Simulation summary

crystal	system	theory	remark	mean length of the stretching bonds [Å]
amorphous SiO2 with 4.1 OH per nm²	band of the O-H stretch of hydrogen-bonded OH bonded to Si (one mode per cell) at the reacting site before the step O-H* + O-HfCl3* → (O)2HfCl2* + HCl (earlier: HfCl4 binds at O-H and loses Cl as HCl), 1.5 nm² cell	PBEsol	one small patch, and a learned potential made the glass	0.992
Si(111), with one CH3 on each top Si atom	band of the Si-C stretch of CH3 bonded to Si (mixed with the motion of the slab's own bonds; 9 modes per cell), 1.2 nm² cell	rev-vdW-DF2	-	1.917